[GGA-PBE] MoSiC₂ (R3m, no. 160) (remark: without LO-TO splitting): highest zone-center phonon frequency = 765 cm-1
[GGA-PBE] GeCr2SiSe6, In substituting for Si in a sheet, 1 in 4: calculated widest gap near the Fermi level = 0.462 eV, calculated gap between filled and empty levels = 0.452 eV
[GGA-PBE] (111)-oriented alpha-Ta surface, 6.6 Å film: work function = 3.8 eV; vs observed: work function 4 eV (bcc, single crystal, (111) face, thermionic emission)
[DFT-LDA] Ti2O, (10-11) film, about 11 Å thick: density of states within about 0.2 eV of the Fermi level = 0.602 states/eV per atom
[DFT-LDA] Pb2ZrTiO6 (P4mm) (remark: doubtful: it includes the strain energy of another functional's geometry): formation energy = -2.7 eV/atom
[HSE06 hybrid DFT] (100)-oriented AlIn₂P₂As surface (Imm2, no. 44), 8.3 Å film (remark: doubtful: the k-points may have missed a band edge, or a crossing of bands): electron affinity = 3.6 eV
[WC] Ga₃AsP₂ (Cc, no. 9) (remark: doubtful: it includes the strain energy of another functional's geometry): formation energy = -0.4 eV/atom
[GGA-PBEsol] Ge₃Si₂C (Imm2, no. 44), neutral missing C atom, 30-atom cell: mean outward shift of the defect site's first shell of neighbours = -0.031 Å, largest shift of a host atom = 0.352 Å
[GGA-PBEsol] (010)-oriented SnGeO₄ surface (Cmmm, no. 65), 9.8 Å film: mean distance to the nearest neighbour = 1.935 Å, distance between the film's outermost nuclei = 9.032 Å, shortest distance between two atoms = 1.849 Å
[r2SCAN meta-GGA] Ti₃HfLa₄O₁₄ (R3̄m, no. 166) (remark: doubtful: it includes the strain energy of another functional's geometry): formation energy = -3.7 eV/atom
[HSE06 hybrid DFT] Mo₂W₂Se₆TeS, two-dimensional crystal (remark: doubtful): ionization energy = 5.6 eV
[PBE+D3(BJ)] MoTaSSe₃ (P3m1, no. 156), As on the Se site (site 2 of 3), 1 in 12: lattice constant a = 3.325 Å, lattice constant c = 12.35 Å, mean distance from the doped site to its 3 nearest neighbours = 2.568 Å, change in volume per atom = -0.959 %
[r²SCAN+D3(BJ)-ATM] pyrite-type PtSb2 (Pa-3), Ga substituting for Sb, 1 in 32 (remark: doubtful: it includes the strain energy of another functional's geometry): substitution energy = 0.8 eV
[PBE0@PBE] Al₂Si₂O₇ (C2/c, no. 15): calculated band gap = 8.0 eV
[PET-OMat-S (machine-learned potential)] (112̄0)-oriented BiZnHgBr surface (P3m1, no. 156), 4.7 Å film: surface energy = 0.0 J/m2
[PET-OMat-S (machine-learned potential)] (110)-oriented GdC₂ surface (I4/mmm, no. 139), 5.2 Å film (remark: not the ground state): surface energy = 0.6 J/m2
[DFT-LDA] (112̄0)-oriented Sn₂CGe surface (R3m, no. 160), 7.7 Å film: surface energy = 0.7 J/m2
[GGA-PBE] (010)-oriented H-LaBO₃ surface (P2₁/m, no. 11), 10.3 Å film: electron affinity = 2.7 eV
[SCAN] Ti₂PbSrO₆ (Pmm2, no. 25), neutral missing Ti atom, 30-atom cell, from the pure elements (remark: doubtful: it includes the strain energy of another functional's geometry): formation energy = 14.3 eV
[GGA-PBEsol] Tl₂Te₅ (I4/m, no. 87): formation energy = 0.0 eV/atom
[GGA-PBEsol] (112̄0)-oriented SnPdAuIn surface (P3m1, no. 156), 8.4 Å film: density of states within about 0.2 eV of the Fermi level = 0.516 states/eV per atom
[rSCAN] cubic PbCsCl₃: hole mass (harmonic mean over directions) = 0.208 m_e
[vdW-DF-cx] Ba₂SiGeO₆ (P2₁, no. 4) (remark: doubtful: it includes the strain energy of another functional's geometry): formation energy = -2.8 eV/atom
[PW91] LiGaS2 (P-3m1), (10-10) surface, 15.3 Å film (remark: doubtful: it includes the strain energy of another functional's geometry): surface energy = 0.4 J/m2
[SevenNet-l3i5 (machine-learned potential)] (100)-oriented MgLi₂ surface (Cmcm, no. 63), 7.3 Å film: surface energy = 0.4 J/m2
[GGA-PBEsol] TaLi₂SbO₆ (R3, no. 146), neutral missing Sb atom, 40-atom cell: mean outward shift of the defect site's first shell of neighbours = 0.239 Å, largest shift of a host atom = 0.666 Å
[r²SCAN+D3(BJ)] InTe (R3m, no. 160), two-dimensional crystal, 1 layer: mean electron effective mass = 0.35 m_e
[GGA-PBE] karrooite (MgTi2O5) (Cmcm), (010) surface, 9.8 Å film: calculated band gap = 2.5 eV; vs observed: bulk MgTi2O5 (pseudobrookite, Cmcm): band gap 3.4 eV
[r2SCAN meta-GGA] Mo₇Ti (Cmmm, no. 65), Ta on the Ti site, 1 in 4: substitution energy = 0.1 eV
[LDA+U] NiP2O6 (P-31m) (remark: not the ground state): net magnetic moment = 0.2 μB/atom
[BLYP] Si3C (P-4m2), neutral Si vacancy (next to 2 C), 32-atom cell: density of states within about 0.4 eV of the Fermi level = 0.200 states/eV per atom
[GGA-PBE] Cd₄SSe₂Te (Pm, no. 6), neutral missing Cd atom (site 3 of 4), 32-atom cell (remark: doubtful: the moment doesn't fit the electron count, so bands are partly filled on this k-mesh): net spin moment of the cell = 0.658 μB, largest spin moment on one atom = 0.065 μB